DFT results

rev-vdW-DF2 gives NbCl5 adsorbed on bare TiN(100) (coverage 0.86 per nm², intact) a shortest bond from adsorbate Cl to surface Ti of 2.45 Å.